Computed values

Crystal, Symmetry, Case, Functional, Remark, Result
InSb, -, "(110) film, about 12 Å thick, with P for the outermost Sb", PBEsol, -, ionization potential 4.74 eV
orthorhombic TaGeSi, "Fdd2, No. 43", -, PBE, -, DOS within ~0.2 eV of EF 0.345 states/eV per atom
orthorhombic TiSi(010) surface, "Cmmm, No. 65", 4.1 Å film, PBEsol, -, DOS within ~0.2 eV of EF 0.549 states/eV per atom
Ni2PAs, P-6m2, -, PBEsol, without LO-TO splitting, maximum zone-center phonon frequency (no LO-TO splitting) 315 cm^-1
orthorhombic SnSiO₄(010) surface, "Cmmm, No. 65", 6.5 Å film, LDA, -, ionization potential 8.03 eV
trigonal GeSi₂C₃, "P3m1, No. 156", "point defect Al_Si (site 3 of 4), 25% Al", r2SCAN, doubtful, cell spin magnetic moment 0.260 Bohr magnetons; maximum local spin moment 0.132 Bohr magnetons
monoclinic HfTaPtSe₆, "Cm, No. 8", "two-dimensional structure, 2 layers", r2SCAN+rVV10, doubtful, DOS within ~0.2 eV of EF 0.408 states/eV per atom
HPbOBr, Pnma, "(100) surface, 3.6 Å film", r2SCAN, -, electron affinity (EA) 3.11 eV
orthorhombic Cd₂SSe(100) surface, "Pmn2₁, No. 31", 4.2 Å film, HSE06@PBE, -, calculated min. direct gap 2.842 eV
rhombohedral ZrTiN₂(101̄0) surface, "R3̄m, No. 166", 5.4 Å film, PBEsol, -, DOS within ~0.2 eV of EF 0.536 states/eV per atom
orthorhombic ZrTe₅, "Cmcm, No. 63", "two-dimensional structure, 1 layer", r2SCAN+D3(BJ), doubtful, work function φ 4.42 eV
Sn2STe, Cm, "(010) surface, 8.5 Å film", r2SCAN, -, electron affinity (EA) 3.79 eV
trigonal MnSiSb₂(112̄0) surface, "P3m1, No. 156", 6.0 Å film, PBEsol, -, ⟨dNN⟩ 2.573 Å; film thickness measured between the outermost atomic centers 4.596 Å; minimum atomic pair distance r_min 2.340 Å
tetragonal HfTi₂N₂O, "I4mm, No. 107", -, PBEsol, -, calculated band gap Eg 0.00 eV
Mo₃WS₄Te₄, -, two-dimensional structure, Stillinger-Weber (force field), doubtful: the cell and its end members may not have kept one structure, E_mix (reference: WSTe and MoSTe sheets of the same type) 0.049 meV per atom
monoclinic CSi₂, "Cm, No. 8", -, r2SCAN, -, calculated band gap Eg 0.00 eV
orthorhombic HfZr₂TiO₈, "Amm2, No. 38", -, HSE06, -, calculated band gap Eg 4.37 eV
ScMgGe₂, "Amm2, no. 38", "sodium atom occupying a scandium lattice site, dopant: Na, 25%", SCAN, -, DOS within ~0.4 eV of EF 0.389 states/eV per atom
CsKSiF6, F-43m, "(110) surface, 6.1 Å film", LDA, -, ionization potential 7.94 eV
MgTe, Fm-3m, "(001) surface, 11.9 Å film", r2SCAN, -, ionization potential 5.28 eV
monoclinic Sc₄AlN₅, "C2/m, No. 12", -, PBE, -, lattice parameter a 10.39 Å; cell length b 3.136 Å; c-axis length 7.682 Å; calculated density 4.207 g/cm3; ⟨dNN⟩ 2.187 Å; angle between the a and c axes of the conventional cell 119.2 °
orthorhombic MgZnGeO₄, "Imma, No. 74", -, LAK, -, calculated max. energy gap near EF 2.663 eV; calculated ε(lowest unoccupied) − ε(highest occupied) 2.663 eV
orthorhombic ZnSiN₂(100) surface, -, 7.9 Å film, PBE, -, calculated band gap Eg 1.99 eV
rhombohedral CuFeMn₂O₆, "R3, No. 146", -, WC, -, calculated ε(lowest unoccupied) − ε(highest occupied) 0.199 eV